At the HISS level, an O dangling bond (backed by one Si) with F in place of the O near the interface of SiO2 on Si0.75Ge0.25(001) strained to Si (at a depth of 5.4 Å in amorphous SiO2 from interface 1) (remark: one site in one model; shallow levels aren't counted) shows a q (E_VBM ≤ EF ≤ E_CBM, Si0.75Ge0.25) of 0.00 e.